With DFT-r2SCAN, we obtain for bismuth-site antimony in Mg2InBi (P4/mmm) (1 in 8) a lattice constant a of 4.855 Å, a lattice constant c of 4.201 Å, a mean distance from the doped site to its 12 nearest neighbours of 3.251 Å and a change in volume per atom of -0.628 %.

With DFT-PBEsol, we obtain for a neutral iron vacancy (next to 1 Co and 11 Ni) in Fe4CoNi11 (C2/m) (48-atom cell) a density of states within about 0.4 eV of the Fermi level of 0.841 states/eV per atom, a spin polarisation near the Fermi level of -53.53 %, a net spin moment of the cell of 56.15 μB and a largest spin moment on one atom of 2.832 μB.